{"compound": "zinc-blende BN", "system": "Cu on the B site, charge -1, spin 1/2, about Cs symmetry, nucleus: B with 4 N at 1.51 to 1.59 Å, 2.57 Å from the atom with the most spin, mean of 2 alike", "method": "HSE06", "remark": "in a test radical the isotropic part was over 25% off the all-electron value", "boron-11 hyperfine tensor eigenvalue closest to zero [MHz]": -0.41, "intermediate-magnitude principal value of the ¹¹B hyperfine tensor [MHz]": -3.01, "¹¹B hyperfine tensor eigenvalue of largest magnitude [MHz]": -3.95, "core-polarization correction to the ¹¹B Fermi-contact hyperfine coupling [MHz]": 0.32}